First-principles data

Zr8C5O4 (No. 12) / DFT-r2SCAN / total magnetic moment per atom: 0.00 μB per atom
LiCu3Sn2O6 (No. 12) / DFT-r2SCAN / total magnetic moment per atom: 0.00 μB per atom
Sr4GeO6 (R-3c) / DFT-r2SCAN / total magnetic moment per atom: 0.00 μB per atom
CaHgO2 (R-3m) / DFT-HSE06 / total magnetic moment per atom: 0.00 μB per atom